CoCr2SeS3 [Imm2, No. 44] | r2SCAN | S 3p electron count per atom (filled states) 4.8 | DOS-weighted average of E − E_VBM over occupied S 3p states -3.50 eV
Ca2RhHfO6 [P21/c] | r2SCAN | volume 12 Å³/atom